Simulation summary

Calculations on the random-alloy phase of V0.062Mg0.938S (space group Fm-3m, no. 225) with r²SCAN yield a heat of mixing of 1.3 meV per atom, an alloy interaction parameter of 0.043 eV per shared site, a net magnetic spin moment μ_spin of 0.00 μ_B/atom, a ρ of 2.75 g/cm³ and a deviation from Vegard's law, (V − V_Vegard)/V_Vegard of 0.1 %.
Calculations on the random-alloy phase of V3Si0.75Ga0.25 (space group Pm-3n, no. 223) with r²SCAN yield a heat of mixing of 5.3 meV per atom, an alloy interaction parameter of 0.113 eV per shared site, a net magnetic spin moment μ_spin of 0.00 μ_B/atom, a ρ of 6.10 g/cm³ and a deviation from Vegard's law, (V − V_Vegard)/V_Vegard of -0.5 %.
Calculations on a random alloy of Ca0.75Y0.25VO3 (space group Pnma) with r²SCAN+U yield a heat of mixing of -7.4 meV per atom, an alloy interaction parameter of -0.198 eV per shared site, a net magnetic spin moment μ_spin of 0.00 μ_B/atom, a ρ of 4.62 g/cm³ and a deviation from Vegard's law, (V − V_Vegard)/V_Vegard of -0.3 %.
With r²SCAN, we obtain for the random-alloy phase of Ba3V0.5Nb1.5O8 (space group R-3m, no. 166) a heat of mixing of 1.6 meV per atom, an alloy interaction parameter of 0.055 eV per shared site, a ρ of 5.29 g/cm³ and a deviation from Vegard's law, (V − V_Vegard)/V_Vegard of -0.1 %.
With r²SCAN, we obtain for the random-alloy phase of ScAl0.267Mg0.733 (space group Pm-3m, no. 221) a heat of mixing of -14.3 meV per atom, an alloy interaction parameter of -0.146 eV per shared site, a ρ of 2.64 g/cm³ and a deviation from Vegard's law, (V − V_Vegard)/V_Vegard of -0.5 %.
Calculations on the random-alloy phase of Sc1.3Lu0.7Si2O7 (space group C2/m, no. 12) with r²SCAN yield a heat of mixing of 3.1 meV per atom, an alloy interaction parameter of 0.075 eV per shared site, a ρ of 4.45 g/cm³ and a deviation from Vegard's law, (V − V_Vegard)/V_Vegard of -0.1 %.
With r²SCAN, we obtain for the random-alloy phase of Nb0.75Ta2.25B2 (space group P4/mbm, no. 127) a heat of mixing of -0.1 meV per atom, an alloy interaction parameter of -0.001 eV per shared site, a ρ of 13.14 g/cm³ and a deviation from Vegard's law, (V − V_Vegard)/V_Vegard of 0.0 %.
Calculations on a random alloy of Nb0.75Cr0.25B2 (space group P6/mmm) with r²SCAN yield a heat of mixing of 5.7 meV per atom, an alloy interaction parameter of 0.091 eV per shared site, a ρ of 6.41 g/cm³ and a deviation from Vegard's law, (V − V_Vegard)/V_Vegard of 1.6 %.